Calculated properties

Compound, Case, Functional, Remark, Breaking Ni-N bond distance at the TS [angstrom], "Imaginary frequency of the transition state (magnitude, rigid slab) [cm-1]", net QTAIM charge on the adsorbate in the transition state [e], E_ZPE(TS) − E_ZPE(IS) [eV]
the reaction Ni(tmeda)Cl2* → NiCl2* + tmeda* on Ni/Si-terminated NiSi(111) precovered with 5.2 CH3 per nm², "1.54 nm² cell, tmeda: tetramethylethylenediamine", rev-vdW-DF2, DFT didn't follow the whole path, 2.11, 42, -0.30, -0.05